PBEsol gives monoclinic CoRu5Nb2Ta2 [#8] (Cm ordered phase, 80% dissimilar pairs) (remark: doubtful: it relaxed to a cell whose proportions differ from the given one's by over 8%) an electronic density of states near the Fermi level (within about 0.4 eV) of 0.641 states/eV per atom.

HSEsol predicts that La2NiSb [Pnma] (+2% uniaxial strain along [001], other dimensions held) has an electronic density of states near the Fermi level (within about 0.4 eV) of 0.609 states/eV per atom, an energy difference ΔE with respect to the unstrained lattice of 2.585 meV/atom and a uniaxial stress (tension positive) of 1.488 GPa.

r2SCAN+SOC predicts that monoclinic Au4Mo [#12] (+2% biaxial strain parallel to (010)) has an electronic density of states near the Fermi level (within about 0.4 eV) of 0.555 states/eV per atom, a maximum local spin moment of 2.187 μ_B and a maximum absolute local orbital moment of 0.031 μ_B.

PBEsol gives orthorhombic IrY4Te3 [#65] (ordered Imma structure) (remark: doubtful: a label or description may not fit the structure that was computed) an electronic density of states near the Fermi level (within about 0.4 eV) of 0.613 states/eV per atom and a configurational energy (Cmmm ordering taken as zero) of 0.001 meV/atom.

r²SCAN predicts that orthorhombic Pd2Nb2GeSi [#26] has an electronic density of states near the Fermi level (within about 0.4 eV) of 0.535 states/eV per atom, a GH of 77.94 GPa, an E_VRH of 206.6 GPa, a Voigt-Reuss-Hill Poisson ratio ν_VRH of 0.325, a polycrystalline longitudinal elastic wave velocity vl of 5.805 km s⁻¹ and a polycrystalline transverse sound velocity of 2.953 km s⁻¹.

BLYP gives trigonal Zn3Cu2CaO6 [#157] an electronic density of states near the Fermi level (within about 0.4 eV) of 0.568 states/eV per atom and a maximum local spin moment of 0.000 μ_B.

PBEsol gives Nb3HfO8 [Pmmm] (-2% uniaxial strain along [100]) an electronic density of states near the Fermi level (within about 0.4 eV) of 0.415 states/eV per atom, an energy difference ΔE with respect to the unstrained lattice of 3.655 meV/atom and a uniaxial stress (tension positive) of -5.286 GPa.

PBEsol gives NiAs-type VS [P63/mmc] an electronic density of states near the Fermi level (within about 0.4 eV) of 0.748 states/eV per atom and a highest phonon frequency at q = 0 for the cell used in the calculation of 427.8 cm-1.

SOGGA gives tetragonal FeBa2O5 [#107] (ferromagnetic alignment) (remark: doubtful: the average over energy may be far from the value at the Fermi level itself, and can even change the other way) an electronic density of states near the Fermi level (within about 0.4 eV) of 0.459 states/eV per atom.

PBEsol predicts that KLa2MnO5 [Immm] (spins up-up-down) has an electronic density of states near the Fermi level (within about 0.4 eV) of 0.231 states/eV per atom, a DOS spin polarization near EF of 14.05 %, a maximum local spin moment of 3.168 μ_B and an E − E(FM start) of 67.39 meV per Mn atom.

HSE12s predicts that tetragonal Al5CoRu5Nb [#119] has an electronic density of states near the Fermi level (within about 0.4 eV) of 0.318 states/eV per atom.

r2SCAN+SOC predicts that monoclinic La6GeTe3S2 [#12] ([010] axis strained by +2.4%, remaining dimensions unchanged) has an electronic density of states near the Fermi level (within about 0.4 eV) of 0.476 states/eV per atom.

r2SCAN+rVV10 gives trigonal Nb2Sn2PtS10 [#164] an electronic density of states near the Fermi level (within about 0.4 eV) of 0.256 states/eV per atom.

r2SCAN+SOC predicts that hexagonal Ga3Fe2Ce [#191] (remark: doubtful) has an electronic density of states near the Fermi level (within about 0.4 eV) of 1.131 states/eV per atom, a maximum local spin moment of 2.536 μ_B and a maximum absolute local orbital moment of 0.318 μ_B.

PBEsol gives orthorhombic SnZnCu2S4 [#40] an electronic density of states near the Fermi level (within about 0.4 eV) of 0.301 states/eV per atom and a configurational energy (I-4 ordering taken as zero) of 77.65 meV/atom.

HSE06 predicts that Ti8NiZn3 [P4/mmm] has an electronic density of states near the Fermi level (within about 0.4 eV) of 0.564 states/eV per atom.

HSE06 predicts that orthorhombic Re2U has an electronic density of states near the Fermi level (within about 0.4 eV) of 0.956 states/eV per atom.

OFR2 predicts that tetragonal Cu4Mg2CaSr [#123] (+2% uniaxial deformation along [100]) has an electronic density of states near the Fermi level (within about 0.4 eV) of 0.433 states/eV per atom.

HSE06 predicts that rhombohedral LuY7C3N [#160] (at 3 GPa) has an electronic density of states near the Fermi level (within about 0.4 eV) of 0.463 states/eV per atom.

OFR2 gives TaNi3Ge2 [P63/mmc] an electronic density of states near the Fermi level (within about 0.4 eV) of 0.581 states/eV per atom.

PBEsol gives SrCaPd2CuGe3 [P1] an electronic density of states near the Fermi level (within about 0.4 eV) of 0.557 states/eV per atom.

r²SCAN gives monoclinic RhCo2Nb3 [#8] an electronic density of states near the Fermi level (within about 0.4 eV) of 1.011 states/eV per atom.

HSE06 predicts that orthorhombic GaAgSe2 [#31] has an electronic density of states near the Fermi level (within about 0.4 eV) of 0.031 states/eV per atom.

GAM predicts that tetragonal AlZnIr2 [#123] (remark: doubtful) has an electronic density of states near the Fermi level (within about 0.4 eV) of 0.324 states/eV per atom.

r²SCAN predicts that Sn3Ge2Si7 [Cm] (+1.2% uniaxial strain along [001]) has an electronic density of states near the Fermi level (within about 0.4 eV) of 0.087 states/eV per atom, an energy difference ΔE with respect to the unstrained lattice of 1.016 meV/atom and a uniaxial stress (tension positive) of 1.139 GPa.

HSE06 predicts that orthorhombic MoV11 [#71] (remark: doubtful: it relaxed to a cell whose proportions differ from the given one's by over 8%) has an electronic density of states near the Fermi level (within about 0.4 eV) of 0.926 states/eV per atom.

r²SCAN gives orthorhombic ZrHfCd2N4 [#65] an electronic density of states near the Fermi level (within about 0.4 eV) of 0.223 states/eV per atom and a configurational energy (P2/m ordering taken as zero) of 221.4 meV/atom.

HISS predicts that tetragonal AlPt12Mo3 [#123] has an electronic density of states near the Fermi level (within about 0.4 eV) of 0.410 states/eV per atom, a DOS spin polarization near EF of 46.53 % and a maximum local spin moment of 1.961 μ_B.

vdW-DF2 predicts that orthorhombic Ga2InMgBa [#22] has an electronic density of states near the Fermi level (within about 0.4 eV) of 0.360 states/eV per atom.

PBEsol gives orthorhombic In6Rh4Sc3Zr3 [#38] (at 16 GPa) an electronic density of states near the Fermi level (within about 0.4 eV) of 0.543 states/eV per atom.

HSE06 gives monoclinic CrNbMo2W2C6 [#8] (-1.2% biaxial strain parallel to (001)) an electronic density of states near the Fermi level (within about 0.4 eV) of 0.237 states/eV per atom, an energy difference ΔE with respect to the unstrained lattice of 7.385 meV/atom and an average in-plane stress (σxx + σyy)/2 (tensile > 0) of -9.975 GPa.

vdW-DF3-opt2 predicts that tetragonal Al2Ag2NiRhTi2 [#115] has an electronic density of states near the Fermi level (within about 0.4 eV) of 0.651 states/eV per atom.